[r2SCAN+rVV10] Cu3ZrTe4 in P-43m: DOS at E_F with SOC = 0.70 per eV per atom
[r2SCAN meta-GGA] AuPd3B in C2/m: DOS at E_F with SOC = 0.32 per eV per atom
[r2SCAN meta-GGA] V4SnC2S in P-6m2: DOS at E_F with SOC = 0.51 per eV per atom
[r2SCAN+rVV10] RuNbTe4 in Pmn2_1: DOS at E_F with SOC = 0.43 per eV per atom